{"formula": "bare (110)-oriented RuAl surface", "case": "ordered monolayer of the phosphonic acid C18H39O3P (R-PO(OH)2 → RPO3H* + ½ H2, R = octadecyl), 3.99 molecules/nm², 1 per cell", "xc": "rev-vdW-DF2", "remark": "this kind of calculation missed its lab check; r2SCAN+rVV10's magnetism here may be an artefact; such tilts were far too large", "angle between the chain axis and the surface normal [°]": 45}
{"formula": "unmodified ZrO2(001) in the monoclinic phase", "case": "ordered monolayer of C6H6O (R-OH → RO* + H*, R = phenyl, H* on a surface anion), 3.73 molecules/nm², 1 per cell", "xc": "rev-vdW-DF2", "remark": "this kind of calculation missed its lab check; such tilts were far too large", "angle between the chain axis and the surface normal [°]": 5}
{"formula": "clean θ-TaN(0001) (Ta-terminated)", "case": "ordered monolayer of the phosphonic acid C8H19O3P (R-PO(OH)2 → RPO3H* + ½ H2, R = octyl), 4.48 molecules/nm², 1 per cell", "xc": "rev-vdW-DF2", "remark": "this kind of calculation missed its lab check; such tilts were far too large", "angle between the chain axis and the surface normal [°]": 39}
{"formula": "bare tetragonal SrTiO3(001), TiO2-ended", "case": "ordered monolayer of the phosphonic acid C4H11O3P (R-PO(OH)2 → RPO3H* + H*, R = butyl, H* on a surface anion), 3.3 molecules/nm², 1 per cell", "xc": "rev-vdW-DF2", "remark": "this kind of calculation missed its lab check; such tilts were far too large", "angle between the chain axis and the surface normal [°]": 66}
{"formula": "hydroxylated monoclinic HfO2 (-111) carrying terminal OH at 2.3 nm⁻² and bridging OH at 2.3 nm⁻²", "case": "ordered monolayer of the silanetriol C12H28O3Si (O-H* + R-Si(OH)3 → O-Si(OH)2R* + H2O, R = dodecyl), 2.29 molecules/nm², 1 per cell", "xc": "rev-vdW-DF2", "remark": "this kind of calculation missed its lab check; such tilts were far too large; the silanes aren't cross-linked; protons moved, so the layer isn't quite the equation's product; includes a rearrangement of the surface", "angle between the chain axis and the surface normal [°]": 67}
{"formula": "clean Cu(110)", "case": "ordered monolayer of the carboxylic acid C5H10O2 (R-COOH → RCOO* + ½ H2, R = butyl), 3.72 molecules/nm², 1 per cell", "xc": "rev-vdW-DF2", "remark": "this kind of calculation missed its lab check; such tilts were far too large", "angle between the chain axis and the surface normal [°]": 54}
{"formula": "bare Pt(111)", "case": "ordered monolayer of the carboxylic acid C5H10O2 (R-COOH → RCOO* + ½ H2, R = butyl), 3.75 molecules per nm², 1 per cell", "xc": "rev-vdW-DF2", "remark": "this kind of calculation missed its lab check; such tilts were far too large", "angle between the chain axis and the surface normal [°]": 73}
{"formula": "bare AlN(10-10)", "case": "ordered monolayer of the thiol C4H10S (R-SH → RS* + H*, R = butyl, H* on a surface anion), 3.24 molecules per nm², 1 per cell", "xc": "rev-vdW-DF2", "remark": "this kind of calculation missed its lab check; such tilts were far too large", "angle between the chain axis and the surface normal [°]": 53}
{"formula": "uncovered (110) surface of GeO2 with the rutile structure", "case": "ordered monolayer of the thiol C4H10S (R-SH → RS* + H*, R = butyl, H* on a surface anion), 2.8 molecules/nm², 1 per cell", "xc": "rev-vdW-DF2", "remark": "this kind of calculation missed its lab check; sensitive to the slab's thickness; such tilts were far too large", "angle between the chain axis and the surface normal [°]": 58}
{"formula": "clean Re(0001)", "case": "ordered monolayer of the thiol C18H38S (R-SH → RS* + ½ H2, R = octadecyl), 3.81 molecules/nm², 1 per cell", "xc": "rev-vdW-DF2", "remark": "this kind of calculation missed its lab check; such tilts were far too large", "angle between the chain axis and the surface normal [°]": 47}
{"formula": "bare Pd(111)", "case": "ordered monolayer of the phosphonic acid C4H11O3P (R-PO(OH)2 → RPO3H* + ½ H2, R = butyl), 3.81 molecules per nm², 1 per cell", "xc": "rev-vdW-DF2", "remark": "this kind of calculation missed its lab check; r2SCAN+rVV10's magnetism here may be an artefact; such tilts were far too large", "angle between the chain axis and the surface normal [°]": 61}
{"formula": "clean Al(111)", "case": "ordered monolayer of the carboxylic acid C19H38O2 (R-COOH → RCOO* + ½ H2, R = octadecyl), 4.84 molecules/nm², 1 per cell", "xc": "rev-vdW-DF2", "remark": "this kind of calculation missed its lab check; such tilts were far too large", "angle between the chain axis and the surface normal [°]": 35}
{"formula": "bare Ir(111)", "case": "ordered monolayer of the alcohol C18H38O (R-OH → RO* + ½ H2, R = octadecyl), 5.24 molecules per nm², 1 per cell", "xc": "rev-vdW-DF2", "remark": "this kind of calculation missed its lab check; such tilts were far too large", "angle between the chain axis and the surface normal [°]": 2}
{"formula": "bare rutile TiO2(110)", "case": "ordered monolayer of the alcohol C18H38O (R-OH → RO* + H*, R = octadecyl, H* on a surface anion), 2.61 molecules per nm², 1 per cell", "xc": "rev-vdW-DF2", "remark": "this kind of calculation missed its lab check; sensitive to the slab's thickness; such tilts were far too large", "angle between the chain axis and the surface normal [°]": 63}
{"formula": "fully H-terminated diamond (111), i.e. one H atop each top-layer C", "case": "ordered monolayer of the alkene C10H20 (C-H* + R-CH=CH2 → C-CH2CH2R*, R = octyl), 4.56 molecules/nm², 1 per cell", "xc": "rev-vdW-DF2", "remark": "this kind of calculation missed its lab check; such tilts were far too large", "angle between the chain axis and the surface normal [°]": 39}
{"formula": "bare (100)-oriented ZrN surface", "case": "ordered monolayer of the phosphonic acid C6H7O3P (R-PO(OH)2 → RPO3H* + ½ H2, R = phenyl), 3.18 molecules/nm², 1 per cell", "xc": "rev-vdW-DF2", "remark": "this kind of calculation missed its lab check; such tilts were far too large", "angle between the chain axis and the surface normal [°]": 39}